- w-aluminum nitride, Re incorporated on the Al sublattice, total magnetic moment 2 μB for q = +2 and 1 μB for q = +1: DFT-r2SCAN (remark: such values missed their lab check) reorganization energy in charge state +2, from the optimized geometry of charge state +1 0.72 eV, electron–phonon coupling strength (Huang–Rhys factor) in charge state +2, from the geometry of charge state +1 20, effective harmonic phonon energy of the q = +2 potential energy curve in the +2/+1 configuration coordinate diagram 28 meV, reorganization energy in charge state +1, from the optimized geometry of charge state +2 0.72 eV, electron–phonon coupling strength (Huang–Rhys factor) in charge state +1, from the geometry of charge state +2 20, effective harmonic phonon energy of the q = +1 potential energy curve in the +2/+1 configuration coordinate diagram 29 meV
- reaction Mo(PF3)6* → Mo(PF3)5* + PF3* on Si-terminated tetragonal MoSi2(112) precovered with 1.2 N(CH3)2 per nm², slab cell with a surface area of 1.65 nm²: rev-vdW-DF2 stretched Mo-P bond length in the TS geometry (bond breaking) 3.59 Å, imaginary frequency of the transition state (magnitude, rigid slab) 46 cm^-1, transition-state net Bader charge of the adsorbate -0.36 e, E_ZPE(TS) − E_ZPE(IS) -0.05 eV
- Zn2SnO4 in P4122, Cd on Zn's site, on the 4c site with 4 O neighbours at a mean 1.99 Å, with the pure elements as reservoirs: r2SCAN with HSE06 band edges (remark: not checked against measurements) ΔH_f (E_F = E_VBM + E_g/2) 0.78 eV, favoured charge state with the Fermi energy at the middle of the band gap 0.00 e
- gaseous InS, name: indium monosulfide: G0W0@ωB97X-D3(BJ)//ωB97X-D3(BJ) (remark: not checked against measurements) binding energy of the occupied level numbered 7 from the HOMO, degenerate sets counted once 20.1 eV, binding energy of the occupied level numbered 8 from the HOMO, degenerate sets counted once 25.3 eV, binding energy of the occupied level numbered 9 from the HOMO, degenerate sets counted once 25.5 eV
- an O vacancy near the interface of amorphous HfO2 on amorphous In2O3, 3.7 Å into the amorphous In2O3 from interface 1, at a site bonded to 3 In: DFT-r2SCAN (remark: one site in one model; shallow levels aren't counted; a lower structure may be missing) q for E_VBM ≤ E_F ≤ E_CBM in a-In2O3 2 e
- m-hafnium oxide, Li–Mg complex (Li_i–Mg_Hf), charge -1, atom: Li with 5 O at 1.90 to 2.07 Å, 1 Mg at 2.30 Å and 1 Hf at 2.71 Å, part of the defect: HSE06 ΔSCF on r2SCAN geometries (remark: such values missed their lab check, which had only other elements) Li 1s core-level shift with respect to Li_Hf in the -3 charge state 0.47 eV
- bare (0001) β-Si3N4, C atom (bonded to 3 H and C; 1.9 Å above the adsorbate-free surface's top heavy atom) of intact adsorbed Si(OEt)4, areal coverage of 0.67 per square nanometer: r2SCAN+rVV10 (remark: the surface is metastable, as it has a lower form; partly dissociated, with a bond stretched by over 18%) d_min(C–H) 1.09 Å, C-H bond length (max) 1.12 Å, length of the C–C bond 1.51 Å
- wurtzite ZnO in P63mc, Be migration by the vacancy mechanism, path: the lowest for long-range travel, on Zn's site, paired with a vacancy of Zn, charge -2: DFT-PBEsol (remark: a rival form or path lies close; not checked against measurements) migration volume (positive if pressure raises the barrier) 7.0 Å3, dE_m/dε for in-plane biaxial strain, (001) plane (ε > 0 in tension) -85 meV/%, lowest (signed) strain coefficient of the migration energy among orientations, under uniaxial tension along [100] -39 meV/%, highest change in migration barrier per unit tensile strain over all orientations, uniaxial stress along [100] -14 meV/%
- bare, unpassivated (001) surface of the C54 polymorph of TiSi2, C atom (bonded to 3 H and B, and to Ti of the surface; one of 2 alike) of intact adsorbed BMe3, areal coverage of 0.64 per square nanometer: r2SCAN on r2SCAN+rVV10 geometries (remark: the thin slab distorts; the surface is metastable, as it has a lower form; a bond of the surface opens) ground-state partial charge on C from Bader analysis -0.61 e, q_Bader(C) with the core hole (hole charge included) -1.36 e, Bader electrons gained by the adsorbate upon core-hole creation (overestimates the charge transfer) 0.55
- nickel monosilicide in Pnma, random distribution of S on the Si sublattice, 12.0 defects per 100 lattice sites, i.e. 24% of the Si sublattice: DFT-PBEsol shortest S–S distance 2.89 Å, smallest separation between any sulfur atom and its nearest silicon neighbour 2.59 Å, smallest separation between any sulfur atom and its nearest nickel neighbour 2.16 Å, shortest Si–Si distance 2.57 Å, smallest separation between any silicon atom and its nearest nickel neighbour 2.21 Å, shortest Ni–Ni distance 2.51 Å
- clean GaAs(001)-β2(2×4), reaction Zn(C2H5)2(g) → ZnC2H5* + C2H5* (dissociative adsorption) at the two atoms of one dimer (bare As and bare As), dimer of the uppermost layer, lateral cell area of 2.55 nm²: RPBE//r2SCAN+rVV10 (remark: not checked against measurements) ΔE_ads before reaction (negative if bound) 0.48 eV, reaction energy relative to the separated reactants 0.06 eV
- HfO2/SiO2 on (001) Si0.5Ge0.5 coherently strained to silicon, O atom (bonded to 1 Si at 1.60 Å and 2 Hf at 2.09 to 2.23 Å; 0.1 Å into the amorphous HfO2 from the SiO2/HfO2 interface nearest the channel's lower face) in a stack: HSE06 ΔSCF (remark: atoms' shifts narrowly missed their lab check; one small model of the interface; the alloy is an ordered stand-in; includes this model's interface dipole) ΔE_B(O 1s) relative to the average inside the amorphous SiO2 on the upper channel face -0.52 eV
- O vacancy with added OH near the interface of nitrided SiO2 on the polar faces of 4H-SiC, interface 1, 4H-SiC(0001) (Si face) against nitrided a-SiO2, site 0.9 Å into the SiO2: DFT-HSE06 (remark: one site in one model) net spin moment, q = -1 0.00 μ_B
- W in Im-3m, free-standing 1.12 nm thick (110) film, 5 atomic layers, with 7 N atoms/nm² adsorbed in an ordered layer on the top face, 300 K, current along [1-1-1], by projection on atomic spheres: DFT-r2SCAN fraction of the ballistic conductance carried by the adsorbed N atoms 2.4 %, proportion of the total ballistic conductance G_bal in atomic plane 1, counting from the top 21.7 %, proportion of the total ballistic conductance G_bal in atomic plane 2, counting from the top 13.4 %, proportion of the total ballistic conductance G_bal in atomic plane 3, counting from the top 14.4 %, proportion of the total ballistic conductance G_bal in atomic plane 4, counting from the top 14.5 %, proportion of the total ballistic conductance G_bal in atomic plane 5, counting from the top 33.5 %
- F dopant at the O site of amorphous In-Zn-O with cation ratio In:Zn = 1:3, at the oxygen site with four zinc nearest neighbours at 1.96, 1.96, 2.00 and 2.05 Å prior to defect formation: DD-PBE0 (remark: a learned potential made the glass; not checked against measurements; one site in one model) Fermi level, counted upwards from the conduction band minimum, at which the ion takes two electrons and parts into a neutral O vacancy and a distant ion (charge +1) 0.71 eV
- reaction Al(C2H5)3* → Al(C2H5)2* + C2H5* on Al/Ni-terminated NiAl(110) precovered with 2.4 dmap per nm², 1.64 nm² cell, dmap: 1-dimethylamino-2-propoxide: harmonic transition-state theory on optB88-vdW//rev-vdW-DF2 (remark: the same calculation in rev-vdW-DF2 missed its lab check on clean surfaces' barriers; the layer has a lower arrangement that the search missed; the saddle has no imaginary mode on a rigid slab; any barrier to entering the layer is left out; may be too fast, as any rise to the separated fragments isn't counted) log10 of the reactive uptake coefficient at 300 °C, excluding site blocking by the layer -8.8
- the reaction HCOOH* → COOH* + H* on Mo(321) precovered with 9.0 CO per nm², 1.11 nm² cell: RPBE//rev-vdW-DF2 (remark: the surface itself rearranges; the layer has a lower arrangement that the search missed; the layer rearranges into a higher form than its reference, and a lower one may exist; the search may have missed a lower arrangement of the layer) activation energy from the adsorbed reactant 0.36 eV
- amorphous phase of In-Ga-Zn-O with 4:1:1 cation stoichiometry, metal atom (of those within 4 Å) whose 1s level changes most at interstitial H (charge +1): LAK ΔSCF on r2SCAN geometries (remark: not checked against measurements; a learned potential made the glass; some sites aren't minima in HSE06; some sites include a lasting rearrangement of the glass) 1σ spread of the Ga 2p core-level binding-energy shift over 4 sites where that atom is Ga 0.53 eV, 1σ spread of the In 3d core-level binding-energy shift over 22 sites where that atom is In 0.28 eV
- CHCN* dissociation into CH* and CN* on the Co/Si-terminated CoSi2(110) surface: harmonic transition-state theory on RPBE//rev-vdW-DF2 (remark: the barrier may be too low, as DFT didn't follow the whole path) log10 k_fwd (s⁻¹) at 200 °C 0.6, log10 k_fwd (s⁻¹) at 300 °C 2.7, log10 k_fwd (s⁻¹) at 400 °C 4.2, log10(k_rev/s⁻¹) at 300 °C, per site at unit coverages 4.6
- solid In2(C6H12NO)2(Me)4 (C6H12NO has SMILES CC([O-])=NC(C)(C)C), molecular crystal, space group P-1, hypothetical packing copied from the Al analogue: rev-vdW-DF2 (remark: this method missed its lab check on differences between like compounds; melting and decomposition are ignored; this method overstates metal-organics' vapor pressures, on average over tenfold; this functional's sublimation energies depend on the pseudopotentials) log10(p_vap/Pa) at 25 °C -0.4
- amorphous phase of In-Ga-Zn-O with 10:1:1 cation stoichiometry, In atom (bonded to 6 O; 3.65 Å from the defect) at an O vacancy with one H 3.3 Å away (charge -1; as H on metal; the missing O was bonded to 2 Ga and 1 Zn; the metals nearest to the vacant site are Ga at 1.6 Å, In at 2.0 Å, Ga at 2.2 Å, Zn at 3.3 Å and In at 3.7 Å): DFT-r2SCAN (remark: not checked against measurements; a learned potential made the glass; it may ionize in a larger cell; metals trap two of the electrons, and in HSE06 such forms are almost never as stable as charge +1; includes a lasting rearrangement of the glass; without the cell's charged background, about 0.2 eV higher per unit of positive charge; with the core hole its sign may differ) initial-state ΔBE(In 1s) vs. the In mean in the defect-free film -0.02 eV, initial-state In 1s core-level shift (CLS) from the same atom's binding energy in the pristine structure 0.10 eV
- B3 aluminum arsenide, vacancy–Te complex (Vac_Al–Te_As), charge state -2: DFT-r2SCAN (remark: such values missed their lab check, which had only other elements; one k-point can split like atoms by about 0.3 eV) Al 2p core-electron binding energy shift ΔCEBE referenced to defect-free bulk (initial-state model, mean of 3 atoms at a distance of 3.2 Å from the defect centre) -0.38 eV, Al 2p core-electron binding energy shift ΔCEBE referenced to defect-free bulk (initial-state model, mean of 6 atoms at a distance of 4.1 Å from the defect centre) -0.78 eV, Al 2p core-electron binding energy shift ΔCEBE referenced to defect-free bulk (initial-state model, mean of 3 atoms at a distance of 4.9 Å from the defect centre) -0.81 eV
- Pt (111) surface, no adsorbates, etch step CF4(g) → CF3 (on 1 Pt) + F (on 1 Pt) (CF4 breaking its C-F bond), 1.07 nm² slab cell: r2SCAN+rVV10 (remark: its electronic state is in doubt) ZPVE correction to the activation barrier from the adsorbed state -0.09 eV, ZPE correction to the transition-state energy (vs. separated reactants) -0.09 eV, zero-point energy correction to the pre-reaction adsorption energy 0.01 eV, zero-point vibrational energy correction to the reaction energy, separated reactants to product -0.04 eV
- diamond cubic silicon, S–Ga complex (S_Si–Ga_Si), charge 0, spin 1/2, about C3v symmetry, nucleus: Si with 4 Si at 2.36 to 2.37 Å, 5.88 Å from the atom with the most spin, mean of 6 alike: r2SCAN on HSE06 geometries (remark: probably depends on the cell's size; the isotropic part lacks core polarization) ²⁹Si isotropic hyperfine coupling constant -18.6 MHz, axial component b of the ²⁹Si hyperfine tensor (A∥ = a + 2b) -0.55 MHz
- (2×2)-O/Ru(0001) (0.25 ML, hcp hollow), F atom (bonded to Ti; one of 2 alike) of intact adsorbed TiF4, areal coverage of 0.99 per square nanometer: RPBE ΔSCF on r2SCAN+rVV10 geometries (remark: not checked against measurements; a bond of the surface opens) BE(F 1s) + Φ(adsorbate-free surface) − BE(F 1s, F bonded to Ti in TiF4 gas) -4.09 eV
- amorphous oxide of Ga and Zn in the atomic ratio 1:5, Zn atom (bonded to 4 O; 3.96 Å from the defect) at an O vacancy holding two H (charge +2; as one H on metal and a hydroxyl; the missing O was bonded to 1 Ga and 3 Zn; nearest metals Ga at 1.8 Å, Zn at 1.9 Å, Zn at 2.5 Å, Ga at 3.2 Å and Zn at 3.2 Å): DFT-r2SCAN (remark: such values missed their lab check; a learned potential made the glass) ⁶⁷Zn C_Q 22.1 MHz, quadrupole asymmetry parameter η 0.70
- a-SiO2 (1.4 free OH nm⁻²), etch step (*O)3Si(OH) + HF(g) + NH3(g) → (*O)3SiF + H2O(g) + NH3(g) (HF replacing OH, with NH3 as the proton's relay), four-coordinate Si site, Si-O = 1.62/1.63/1.65/1.66 Å in the initial state, 1.62 Å bond dissociates, 1.45 nm² periodic cell: r2SCAN+rVV10 (remark: one patch of a glass that a learned potential made; one site of one small amorphous model; the surface is metastable, as it has a lower form) highest occupied level of the slab relative to the vacuum level before reaction -8.00 eV, vacuum-referenced lowest unoccupied eigenvalue of the slab prior to the step -2.22 eV, highest occupied orbital energy ε_HOMO of the slab relative to E_vac (post-step, any volatile product removed) -8.06 eV, E_LUMO − E_vac of the slab (after the step, any gaseous product desorbed) -2.29 eV
- luzonite Ga3AlAs4 in P-43m, K on Ga's site, an ordered alloy: r2SCAN with HSE06 band edges (remark: such peaks were too low in GaN) vertical emission energy for radiative hole capture by the -2 state 0.67 eV
- rutile SnO2 in P42/mnm, Ga on Sn's site, net spin 1 μB at charge 0 and 0 μB at charge -1: DFT-HSE06 (remark: such energies were too low in their lab check) vertical photoluminescence energy for electron capture at charge 0 0.90 eV, vertical optical ionization energy, hole to the valence band, initial charge state 0 1.96 eV
- amorphous oxide of In and Ga in the atomic ratio 1:2, O atom (bonded to 1 In and 2 Ga at 1.81 to 2.14 Å), quenched, defect-free, sample ID 6: LAK on r2SCAN geometries (remark: such values missed their lab check; a learned potential made the glass) nuclear quadrupole coupling constant C_Q of ¹⁷O 4.84 MHz
- vanadium aluminum carbide in P63/mmc, Na interstitial migration: PBEsol on r2SCAN geometries (remark: not checked against measurements) migration barrier within the (001) plane 0.14 eV, upper-bound activation energy for migration in three dimensions 5.87 eV, transition-state solution energy of Na, highest saddle, vs. elemental bulk Na 6.44 eV
- amorphous oxide of In and Zn in the atomic ratio 1:1, Zn atom (bonded to 5 O at 2.00 to 2.17 Å), quenched, defect-free, sample ID 6: r2SCAN with semicore states (remark: such values missed their lab check; a learned potential made the glass; the sign means little, as η is near 1) ⁶⁷Zn C_Q -17.2 MHz